Within DFT-PBEsol, MnCo<sub>3</sub>B<sub>2</sub> (#42) is found to have a N(E) within ~0.4 eV of E<sub>F</sub> of 0.873 states/eV per atom, a degree of spin polarisation around E<sub>F</sub> of -21.40 % and a highest spin moment of any atom of 2.135 μ_B.
Within DFT-HSE06, a lithium dopant on a magnesium site (Li<sub>Mg</sub>) in MgPtGa<sub>3</sub> (#107) (doped with 20% lithium) is found to have a N(E) within ~0.4 eV of E<sub>F</sub> of 0.313 states/eV per atom.
Within DFT-PBEsol, CaCo<sub>6</sub>Sb<sub>4</sub> (#187) is found to have a N(E) within ~0.4 eV of E<sub>F</sub> of 0.823 states/eV per atom, a degree of spin polarisation around E<sub>F</sub> of -5.92 % and a highest spin moment of any atom of 0.204 μ_B.
Within DFT-HSE06, CuTiGe (P63mc) is found to have a N(E) within ~0.4 eV of E<sub>F</sub> of 0.309 states/eV per atom.
Within DFT-HSE06, a hafnium dopant on a scandium site (Hf<sub>Sc</sub>) in ScRhGe (#62) (on 1 of 8 sublattice sites) is found to have a N(E) within ~0.4 eV of E<sub>F</sub> of 0.285 states/eV per atom.
Ti<sub>2</sub>Ni<sub>2</sub>Zn<sub>3</sub> (#166) was studied in optPBE-vdW, where its N(E) within ~0.4 eV of E<sub>F</sub> equals 0.542 states/eV per atom.
A neutral strontium vacancy (V<sub>Sr</sub>) in SrPt<sub>2</sub>GaGe (#129) (30-atom simulation cell) was studied in DFT-PBEsol, where its N(E) within ~0.4 eV of E<sub>F</sub> equals 0.557 states/eV per atom.
Within r2SCAN+D3(BJ), ordered HfTe<sub>1.5</sub>Se<sub>1.5</sub> (#6) (remark: doubtful) is found to have a N(E) within ~0.4 eV of E<sub>F</sub> of 0.190 states/eV per atom.
A neutral Tl-on-Ag antisite in PdAgTl2Cl6 (Fm-3m) (40-atom cell) was studied in DFT-PBEsol, where its N(E) within ~0.4 eV of E<sub>F</sub> equals 0.212 states/eV per atom.
A neutral Cr-on-W antisite (site 2 of 3) in W3CrCN3 (P3m1) (32-atom cell) was studied in vdW-DF-cx, where its N(E) within ~0.4 eV of E<sub>F</sub> equals 0.550 states/eV per atom.
A gallium dopant on an aluminum site (Ga<sub>Al</sub>) in Ag<sub>7</sub>Al (#225) (on 1 of 4 sublattice sites) was studied in DFT-PBEsol (remark: doubtful), where its N(E) within ~0.4 eV of E<sub>F</sub> equals 0.250 states/eV per atom.
Pd7InGe2 (Fmmm) was studied in MVS, where its N(E) within ~0.4 eV of E<sub>F</sub> equals 0.296 states/eV per atom.
Within DFT (LDA), bcc V is found to have a N(E) within ~0.4 eV of E<sub>F</sub> of 1.586 states/eV per atom.
A neutral interstitial hydrogen atom (H<sub>i</sub>) in Ca<sub>6</sub>MoO<sub>8</sub> (#225) (30-atom simulation cell) was studied in DFT (LDA) (remark: doubtful: the run may have ended in a false, metastable or unconverged electronic or spin state), where its N(E) within ~0.4 eV of E<sub>F</sub> equals 0.474 states/eV per atom, its total magnetic moment per cell equals 0.000 μ_B and its highest spin moment of any atom equals 0.000 μ_B.
Zn substituting for Al (site 4 of 4) in TiNb2Al9 (Fmmm) (1 in 27) was studied in DFT-PBEsol, where its N(E) within ~0.4 eV of E<sub>F</sub> equals 0.317 states/eV per atom.
A neutral La vacancy (next to 2 Pt, 1 S and 3 Se) in La6PtSe3S2 (P-1) (36-atom cell) was studied in r2SCAN+D3(BJ)-ATM, where its N(E) within ~0.4 eV of E<sub>F</sub> equals 0.589 states/eV per atom.
Ti<sub>15</sub>Te<sub>11</sub>Br (#8) was studied in DFT-PBEsol, where its N(E) within ~0.4 eV of E<sub>F</sub> equals 0.794 states/eV per atom.
Within DFT-PBEsol, FeRhCo<sub>2</sub> (#119) is found to have a N(E) within ~0.4 eV of E<sub>F</sub> of 1.455 states/eV per atom, a degree of spin polarisation around E<sub>F</sub> of -6.77 % and a highest spin moment of any atom of 2.510 μ_B.
A neutral Sn vacancy in Sc10Sn3Sb3 (P-62m) (32-atom cell) was studied in DFT-HSE06, where its N(E) within ~0.4 eV of E<sub>F</sub> equals 0.654 states/eV per atom.
Within HSE12, Nb<sub>2</sub>Mn<sub>2</sub>Ni<sub>2</sub>AlGa (#115) (remark: doubtful: the run may have ended in a false, metastable or unconverged electronic or spin state) is found to have a N(E) within ~0.4 eV of E<sub>F</sub> of 0.451 states/eV per atom.
Within vdW-DF2, Ti2Mo3Si4 (P21/c) is found to have a N(E) within ~0.4 eV of E<sub>F</sub> of 0.732 states/eV per atom.
Within DFT-PBEsol, LaFe<sub>3</sub>Ge<sub>2</sub> (#194) is found to have a N(E) within ~0.4 eV of E<sub>F</sub> of 0.837 states/eV per atom, a degree of spin polarisation around E<sub>F</sub> of -21.66 % and a highest spin moment of any atom of 2.473 μ_B.
Mg<sub>5</sub>Zr<sub>4</sub> (#139) was studied in AM05, where its N(E) within ~0.4 eV of E<sub>F</sub> equals 0.838 states/eV per atom.
Pt2NiCuAl4 (P4mm) was studied in GAM, where its N(E) within ~0.4 eV of E<sub>F</sub> equals 0.325 states/eV per atom.